Computed values

r²SCAN+rVV10 gives TiSn3O5 (space group P21/c) a ΔEf of -2.04 eV atom⁻¹. r2SCAN meta-GGA predicts that monoclinic CoK2O3 (space group C2/m) has a net magnetic moment μ of 0.00 μB per atom. r2SCAN meta-GGA gives cubic V2LaNaO6 (space group Fm-3m) a shear modulus of 109 GPa and a modulus of elasticity of 278 GPa. r²SCAN+rVV10 predicts that rhombohedral BiAl2Sb (space group R-3m) has a net magnetic moment μ of 0.00 μB per atom. revTPSS predicts that monoclinic Bi5In10Ni15Nb3Zr12 (space group C2) has a cell volume per atom of 18.8 A^3/atom. r2SCAN meta-GGA gives hexagonal SnPd6GeSb (space group P-6) a cell volume per atom of 16.5 A^3/atom. r2SCAN meta-GGA gives tetragonal NiFeAcGe2 (space group I-4m2) a net magnetic moment μ of 0.00 μB per atom. r2SCAN meta-GGA gives triclinic RuNiBa2Te6 (space group P-1) a ΔEf of -0.90 eV atom⁻¹. r2SCAN meta-GGA gives orthorhombic AlVTi2 (space group Cmcm) a ΔEf of -0.29 eV atom⁻¹. r²SCAN+rVV10 predicts that orthorhombic NbAlPtO6 (space group Pbcn) has a cell volume per atom of 10.2 A^3/atom. r2SCAN meta-GGA gives the (0001) surface of InMo3F12 (space group R-3) a γ_surf of 0.61 J/m^2. Experiment gives Ti2O3 (R-3c) a band gap of 0.1 eV. r²SCAN+DMFT at 600 K, paramagnetic predicts that orthorhombic Ti2O3 (space group Immm) (double counting: following, bands: r2scan, kelvin: 600) has a paramagnetic DFT+DMFT gap of 0.0 eV, a largest dynamically screened local magnetic moment along a single axis in the paramagnetic phase (DMFT) of 0.28 Bohr magnetons and a maximum root-mean-square z component of the instantaneous local moment in DMFT of 1.31 Bohr magnetons. r2SCAN meta-GGA gives cubic IrCo2Mn (space group Fm-3m) a ρ of 11.93 g/cm³, a decomposition energy ΔEd (compound minus competing phases) of 83 meV atom⁻¹, a cohesive energy (E_coh) of 5.10 eV atom⁻¹ and a D(EF) of 0.43 per eV per atom. r²SCAN+rVV10 predicts that monoclinic CrCs8As14O4(001) surface (space group C2) (no spin) has a γ_surf of 0.20 J/m^2. r²SCAN+U gives CaAgCoF6 (space group C2) a ρ of 4.11 g/cm³ and a decomposition energy ΔEd (compound minus competing phases) of 48 meV atom⁻¹. r2SCAN meta-GGA gives cubic In2RhCo (space group Fm-3m) a ΔEf of -0.20 eV atom⁻¹.